LAK on r2SCAN geometries gives a Zn atom (bonded to 4 O at 1.91 to 2.08 Å) in low-density a-InGaZnO₄ (ρ = 5.24 g/cm³) (defect-free, quenched sample 1) (remark: such values missed their lab check; a learned potential made the glass) a quadrupole coupling C_Q of ⁶⁷Zn of 24.9 MHz.
LAK on r2SCAN geometries predicts that a Zn atom (bonded to 4 O; 3.44 Å from the defect) at an O vacancy holding two H (charge 0; as two H on metals; the missing O was bonded to 3 In and 1 Zn; nearest metals In at 2.1 Å, Zn at 2.3 Å, In at 2.5 Å, In at 2.6 Å and Zn at 3.4 Å) in amorphous In-Ga-Zn-O (In:Ga:Zn = 1:1:2) (remark: such values missed their lab check; a learned potential made the glass; includes a lasting rearrangement of the glass) has a quadrupole coupling C_Q of ⁶⁷Zn of -16.6 MHz.
r2SCAN gives a Zn atom (bonded to 4 O; 3.85 Å from the defect) at interstitial H (charge +1; as a hydroxyl; nearest metals Zn at 2.5 Å, Zn at 2.5 Å, Zn at 2.6 Å, Zn at 2.7 Å and Ga at 3.2 Å) in amorphous In-Ga-Zn-O (In:Ga:Zn = 1:1:4) (remark: such values missed their lab check; a learned potential made the glass) a quadrupole coupling C_Q of ⁶⁷Zn of 19.7 MHz and a field-gradient asymmetry η of 0.81.
HSE06 on r2SCAN geometries gives a Zn atom (bonded to 3 O; to 4 O without the defect; 2.20 Å from the defect) at an O vacancy (charge 0; the missing O was bonded to 1 Ga and 2 Zn; nearest metals Zn at 1.6 Å, Ga at 1.6 Å, Zn at 2.2 Å, Zn at 2.6 Å and Ga at 3.3 Å) in amorphous In-Ga-Zn-O (In:Ga:Zn = 1:3:6) (remark: such values missed their lab check; a learned potential made the glass) a quadrupole coupling C_Q of ⁶⁷Zn of 48.8 MHz.